compound & space group & method & min. optical phonon freq. at Γ (imag. as negative) [1/cm] \\
\hline
NaTlSe2 & R-3m, rhombohedral & BEEF-vdW & 43.73 \\